Simulation summary

- bare monoclinic HfO2(-111), band of the rock of CH3 bonded to N (the 2nd highest in wavenumber of 3 such; one mode per cell) at the reacting site after the step SiMe2(NMe2)2 → SiMe2(NMe2)* + NMe2*, 1.3 nm² cell: rev-vdW-DF2 (remark: not checked against measurements; the product may have lower forms) infrared intensity (per cell, field normal to the surface) 0.7 km/mol